Simulation summary

* ZnCuF4 (I4/mcm): PBE energy of formation -1.81 eV/atom
* half-Heusler NbRuSb, (110)-oriented surface, 6.6 Å film: PBE work function 4.18 eV